DFT results

Formula & System & Functional & Remark & Result \\
\hline
Mn(MeCp)(CO)3 adsorbed on hydroxylated α-Al2O3(0001), with 15.3 bridging OH per nm² & adsorbed without dissociation, 0.73/nm² & r2SCAN+rVV10 & - & length of the shortest O-H···O H-bond, measured from the surface H atom to the acceptor 2.01 Å; largest change in Mn-C bond length on adsorption 0.015 Å \\
a-InGaZnO$_4$ & O atom (bonded to 1 In, 1 Ga and 1 Zn at 1.80 to 2.10 Å), sample 3, generated by quenching, no defect introduced & r2SCAN with semicore states & such values missed their lab check; a learned potential made the glass & C_Q(¹⁷O) 5.50 MHz \\